Calculated properties

When an O atom (bonded to 1 In, 2 Ga and 1 Zn; 2.76 Å from the defect) at an O vacancy (charge +2; the missing O was bonded to 2 In and 1 Zn; nearest metals Zn at 2.1 Å, In at 2.2 Å, In at 2.4 Å, Ga at 3.1 Å and Ga at 3.4 Å) in amorphous InGaZnO4 is calculated with r2SCAN meta-GGA (remark: not checked against measurements; a learned potential made the glass; without the cell's charged background, about 0.2 eV higher per unit of positive charge; with the core hole its sign may differ), the initial-state O 1s core-level shift (CLS) from the mean O binding energy in the defect-free film is 0.47 eV and the O 1s binding energy shift in the initial-state approximation, relative to the same atom without the defect is 0.15 eV.